Calculations on the gas-phase reaction VCl3(NHtBu) → VCl3 + NHtBu with PBE0-D3(BJ) yield a d(V-N) to the leaving ligand in the reactant of 1.783 Å, a total bond order to the leaving ligand (Wiberg-Mayer analysis) of 1.28, an inverse compliance constant of the breaking bond of 406 N/m, a Bader fragment charge of the leaving ligand before dissociation of -0.24 e and a bond snapping energy (electronic, unrelaxed fragments) of 313 kJ/mol.
With PBE0-D3(BJ), we obtain for the gas-phase reaction V(NEt2)4 → V(NEt2)3 + NEt2 a d(V-N) to the leaving ligand in the reactant of 1.863 Å, a total bond order to the leaving ligand (Wiberg-Mayer analysis) of 0.93, an inverse compliance constant of the breaking bond of 311 N/m, a Bader fragment charge of the leaving ligand before dissociation of -0.49 e and a bond snapping energy (electronic, unrelaxed fragments) of 329 kJ/mol.